At the DFT (r2SCAN) level, a Re-for-Ti substitution in Heusler TiCu2Al (1 out of 8) shows a near-Fermi-level density of states (DOS, window half-width ≈ 0.4 eV) of 0.497 states/eV per atom.
At the PBEsol+U level, F substituting for N in Ti2ZnN (P63/mmc) (1 in 8) shows a near-Fermi-level density of states (DOS, window half-width ≈ 0.4 eV) of 0.578 states/eV per atom.
At the DFT (PBEsol) level, a neutral N vacancy (site 1 of 6) in Hf3Zr4CN6 (P1) (28-atom cell) shows a near-Fermi-level density of states (DOS, window half-width ≈ 0.4 eV) of 0.306 states/eV per atom.
At the hybrid DFT (HSE06) level, a neutral vacant Mo site (site 2 of 3) in a sheet of NbMo3S8 (36-atom supercell) shows a near-Fermi-level density of states (DOS, window half-width ≈ 0.4 eV) of 0.292 states/eV per atom.